DFT results

Within PET-OMat-S (machine-learned potential), MnAuO₃ (P2₁/m) (remark: not the ground state) is found to have a cell volume per atom of 13.7 Å³ per atom.
Within r2SCAN meta-GGA, the Be_Ge defect in germanium disulfide (GeS₂) (I4̄2d) (1 in every 10 substituted) is found to have a unit cell dimension a of 5.531 Å, a c-axis lattice parameter of 9.312 Å, a mean dopant–neighbour distance over the 4 closest atoms of 2.077 Å and a change in cell volume per atom of -1.530 %.
A neutral O vacancy (next to 2 Ge and 1 Sn) in HfSnGe2O8 (C2/m) (36-atom cell, from the pure elements) was studied in MS1 (remark: doubtful: it includes the strain energy of another functional's geometry), where its E_f equals 3.92 eV.
Within r2SCAN meta-GGA, the neutral V_Ga defect in ZrAuGa₂ (P4/mmm) (32-site supercell) is found to have an average DOS within approximately ±0.4 eV of the Fermi level of 0.419 states/eV per atom.
A neutral H interstitial in Y8Si3Te3Se (R-3m) (30-atom cell) was studied in GGA-PBEsol, where its average DOS within approximately ±0.4 eV of the Fermi level equals 0.396 states/eV per atom.
lithium hexachloroiridate(IV) (Li₂IrCl₆) (R3̄) was studied in optPBE-vdW, where its magnetic moment equals 0.11 μ_B/atom.
The Li_Pb defect (site 2 of 2) in Pb₃CdTe₄ (Cmmm) (1 in every 12 substituted) was studied in GGA-PBEsol, where its unit cell dimension a equals 8.943 Å, its lattice parameter b equals 12.62 Å, its c-axis lattice parameter equals 4.436 Å, its mean dopant–neighbour distance over the 6 closest atoms equals 3.182 Å and its change in cell volume per atom equals -1.391 %.
Within HSE06 hybrid DFT, the Ga_Al defect (3-fold site) in Ba₃Al₅ (P6₃/mmc) (1 in every 20 substituted) is found to have a substitution energy E_sub of -0.43 eV.
Within r2SCAN meta-GGA, Li2BaCaBi2 (C2/m) is found to have a bulk modulus B of 32 GPa.
Sn₃GeS₄Se₄ (Pm) was studied in r2SCAN+D3(BJ) (remark: doubtful), where its conduction-band effective mass equals 0.41 m₀.
HgCoC₄N₄Se₄ (P1) was studied in PBEsol+DMFT, where its largest paramagnetic-state d-shell local moment at long times equals 2.745 μB and its largest instantaneous d-shell moment m_inst equals 2.808 μB.
The Ag_Cu defect (next to 9 Cu and 3 Ni) in CoNi₃Cu₃ (R3m) (x_Ag = 8.33%) was studied in GGA-PBEsol, where its average DOS within approximately ±0.4 eV of the Fermi level equals 1.005 states/eV per atom, its spin polarization near EF equals -51.26 %, its total spin moment ms of the cell equals 12.65 μB and its largest atomic spin magnetic moment equals 1.641 μB.